Simulation summary

Within DFT (PBEsol), Al$_{3}$NPAs (P3m1, #156) (ε_[0001] = +1.2%, uniaxial) (remark: doubtful: the k-mesh, or the interpolation on it, may be too coarse) is found to have a ⟨d$_{NN}$⟩ of 2.150 angstrom, a shortest P–neighbor distance in the first coordination shell of 2.295 angstrom and a maximum first-shell bond length around phosphorus of 2.368 angstrom. LiAg$_{3}$Cl$_{2}$Br$_{2}$ (P4mm, #99) (ε = +2% along [100], all other strain components zero) was studied in DFT (PBE), where its ⟨d$_{NN}$⟩ equals 2.699 angstrom, its shortest Cl–neighbor distance in the first coordination shell equals 2.448 angstrom and its maximum first-shell bond length around chlorine equals 2.875 angstrom. the hafnium zirconium tantalum telluride HfZrTa$_{2}$Te$_{8}$ (P2/m, #10) (ε = +2.4% along [010], all other strain components zero) was studied in r²SCAN+D3(BJ), where its ⟨d$_{NN}$⟩ equals 2.836 angstrom, its shortest Hf–neighbor distance in the first coordination shell equals 2.852 angstrom and its maximum first-shell bond length around hafnium equals 2.869 angstrom. Within r2SCAN meta-GGA, the gallium nitride GaN (Fm-3m, #225) (in the AlN lattice) is found to have a ⟨d$_{NN}$⟩ of 2.017 angstrom and an average nearest-neighbor distance at the 6-coordinate Ga site of 2.017 angstrom. Within DFT (PBE), GeSi4 (R3m) (+2% uniaxial strain along [0001], other dimensions held) is found to have a ⟨d$_{NN}$⟩ of 2.396 angstrom, a shortest Ge–neighbor distance in the first coordination shell of 2.412 angstrom and a maximum first-shell bond length around germanium of 2.460 angstrom. the lutetium indium gallium oxide LuIn$_{2}$GaO$_{6}$ (R3, #146) was studied in DFT (PBE), where its ⟨d$_{NN}$⟩ equals 2.081 angstrom and its cell length a equals 5.471 angstrom. SnSi4C5 (I-4m2) (+1.5% biaxial strain in the (001) plane, other dimensions held) was studied in DFT (PBE), where its ⟨d$_{NN}$⟩ equals 1.954 angstrom, its shortest C–neighbor distance in the first coordination shell equals 1.919 angstrom and its maximum first-shell bond length around carbon equals 2.153 angstrom. Within PBE+D3(BJ), ordered AlSe$_{0.75}$S$_{0.25}$ (P3m1, #156) (in the Ga$_{4}$Se$_{3}$S lattice) is found to have a ⟨d$_{NN}$⟩ of 2.432 angstrom and an average nearest-neighbor distance at the 4-coordinate Al site of 2.463 angstrom. Within DFT (PBE), intermetallic Y$_{3}$Pt$_{2}$Ga$_{9}$ (Immm, #71) (+1% (100) biaxial strain, out-of-plane dimension fixed) is found to have a ⟨d$_{NN}$⟩ of 2.712 angstrom, a shortest Pt–neighbor distance in the first coordination shell of 2.575 angstrom and a maximum first-shell bond length around platinum of 2.650 angstrom. BaGeF$_{6}$ (R-3m, #166) (+2.4% (0001) biaxial strain, out-of-plane dimension fixed) was studied in DFT (PBE), where its ⟨d$_{NN}$⟩ equals 1.974 angstrom, its shortest F–neighbor distance in the first coordination shell equals 1.840 angstrom and its maximum first-shell bond length around fluorine equals 1.840 angstrom. Within DFT (PBE), GeSiN$_{2}$O (Cm, #8) (+3% (001) biaxial strain, out-of-plane dimension fixed) is found to have a ⟨d$_{NN}$⟩ of 1.751 angstrom, a shortest Si–neighbor distance in the first coordination shell of 1.683 angstrom and a maximum first-shell bond length around silicon of 1.792 angstrom. La3Re2O10 (C2/m) (-2.25% biaxial strain in the (001) plane, other dimensions held) was studied in DFT (PBE), where its ⟨d$_{NN}$⟩ equals 2.024 angstrom, its shortest O–neighbor distance in the first coordination shell equals 1.880 angstrom and its maximum first-shell bond length around oxygen equals 2.042 angstrom. SbSI (P21/m) (-1.5% uniaxial strain along [100], other dimensions held) was studied in PBE+D3(BJ), where its ⟨d$_{NN}$⟩ equals 2.725 angstrom, its shortest I–neighbor distance in the first coordination shell equals 3.115 angstrom and its maximum first-shell bond length around iodine equals 3.350 angstrom. Within DFT (PBEsol), a sheet of lead phosphide PbP is found to have a ⟨d$_{NN}$⟩ of 2.629 angstrom, an out-of-plane distance between the outermost atoms of 5.891 angstrom, a cell length a of 4.033 angstrom, a b of 24.10 angstrom and an average nearest-neighbor distance at the 4-coordinate Pb site of 2.727 angstrom. Within DFT (PBEsol), the tungsten molybdenum nitride W$_{5}$MoN$_{6}$ (P3m1, #156) (+1.12% [0001]/[1-100] shear strain) is found to have a ⟨d$_{NN}$⟩ of 1.986 angstrom, a shortest N–neighbor distance in the first coordination shell of 1.974 angstrom and a maximum first-shell bond length around nitrogen of 2.073 angstrom. Within DFT (PBEsol), a sheet of Sn2SSe is found to have a ⟨d$_{NN}$⟩ of 2.627 angstrom, an out-of-plane distance between the outermost atoms of 2.760 angstrom, a cell length a of 4.136 angstrom, a b of 4.227 angstrom and a Sn-site bond distance averaged over the first neighbor shell of 2.827 angstrom.